First-principles data

Task: estimate the DFT (r2SCAN) result for Sr2HfO4 (Pbam).
Answer: bulk modulus 122 GPa

Task: estimate the r2SCAN+rVV10 result for GaCuSeS (Cc).
Answer: bulk modulus 81 GPa

Q: What does r2SCAN+rVV10 give for GaYTe<sub>2</sub> (R-3m)?
A: The bulk modulus is 35 GPa.

Task: estimate the DFT (r2SCAN) result for Ag<sub>2</sub>GeTe<sub>2</sub>Se (Cmc2<sub>1</sub>).
Answer: bulk modulus 45 GPa

Task: estimate the DFT (r2SCAN) result for LiHfGe2 (P4/nmm).
Answer: bulk modulus 87 GPa

Q: What does DFT (r2SCAN) give for LaHS (P6<sub>3</sub>/mmc)?
A: The bulk modulus is 83 GPa.

Q: What does DFT (r2SCAN) give for Sc<sub>4</sub>CSb<sub>2</sub> (I4/mmm)?
A: The bulk modulus is 84 GPa.

Q: What does r2SCAN+rVV10 give for GaInCuAgTe<sub>4</sub> (I-4)?
A: The bulk modulus is 51 GPa.

Task: estimate the r2SCAN+rVV10 result for Sr<sub>2</sub>AsCl (R-3m).
Answer: bulk modulus 33 GPa

Q: What does r2SCAN+rVV10 give for InScTe<sub>3</sub> (R3c)?
A: The bulk modulus is 52 GPa.

Task: estimate the r2SCAN+rVV10 result for Hf<sub>3</sub>N (P6<sub>3</sub>22).
Answer: bulk modulus 167 GPa

Q: What does r2SCAN+U give for manganese orthostannate (P4<sub>3</sub>22)?
A: The bulk modulus is 146 GPa.

Q: What does r2SCAN+rVV10 give for ordered Cs<sub>1.5</sub>Na<sub>0.5</sub>S (Ibam)?
A: The bulk modulus is 18 GPa.

Task: estimate the r2SCAN+rVV10 result for Y4In4O11 (P1).
Answer: bulk modulus 145 GPa

Q: What does DFT (r2SCAN) give for Co<sub>2</sub>Fe<sub>8</sub>Si (C2/m)?
A: The bulk modulus is 184 GPa.

Q: What does DFT (r2SCAN) give for Sr6HfO8 (Fm-3m)?
A: The bulk modulus is 94 GPa.